Computed values

DFT-r2SCAN predicts that a substitutional Mn impurity at the Ta site in tantalum(III) nitride (space group P-62m, No. 189) (energetically preferred site among the inequivalent ones) has a Bader charge of Mn of 0.96 e, a magnetic moment of Mn of 3.61 μB, a relaxation volume of -1.7 Å³ and a shortest Mn-N distance of 2.04 Å.